Crystal  Symmetry  System  Theory  Result
TaV$_2$MoO$_6$  R3  +1.6% biaxial strain in the (0001) plane  MS2  N(E) within ~0.2 eV of E$_F$ 0.638 states/eV per atom; spin polarization near the Fermi level 16.12 %; largest single-site spin moment (m$_{max}$) 1.872 μ_B
Mn$_2$Pt$_2$Ni$_5$  C2/m  -  PBEsol  N(E) within ~0.2 eV of E$_F$ 1.082 states/eV per atom; spin polarization near the Fermi level -23.02 %; largest single-site spin moment (m$_{max}$) 3.306 μ_B
MnPtS2  R-3m  -  WC  N(E) within ~0.2 eV of E$_F$ 0.406 states/eV per atom; average Fermi velocity 4.304 10⁵ m/s; spin polarization near the Fermi level 35.02 %; largest single-site spin moment (m$_{max}$) 1.808 μ_B
YCuSi  P4/nmm  at 6 GPa  HSE12  N(E) within ~0.2 eV of E$_F$ 0.218 states/eV per atom